GGA-PBE gives the (11-20) surface of In2AlAs3 [P3m1] (4.2 Å film) (remark: doubtful: it includes the strain energy of another functional's geometry) a surface energy of 0.4 J/m2.
GGA-PBEsol gives monoclinic InGaAl₂Se₆ [Pm, No. 6] a formation energy of -0.6 eV/atom.
GGA-PBE predicts that monoclinic Mg₆ZnCd₃O₁₀ [Pm, No. 6] (remark: doubtful) has a hole mass (harmonic mean over directions) of 1.256 m_e.
GGA-PBEsol predicts that the (11-20) surface of NaAgClBr [R3m] (8.1 Å film) has an ionization energy of 5.6 eV.